Simulation summary

Calculations on Ba$_3$ZnSe$_4$ (barium zinc selenide) (R$\bar{3}$c, #167) (+1.6% [0001] uniaxial strain, lateral dimensions fixed) with GW (G0W0 from HSE06) yield an E$_{onset}$ (α = 10 μm⁻¹) of 3.889 eV, a reflectance (589 nm) of 15.24 %, a refractive index at 589 nm of 2.280, an optical constant k at λ = 589 nm of 0.000, a refractive index at 193 nm of 2.770 and an optical constant k at λ = 193 nm of 1.590.
With DFT-PBEsol, we obtain for NbRh$_2$ intermetallic (I4/mmm, #139) a formation enthalpy of -0.28 eV per atom.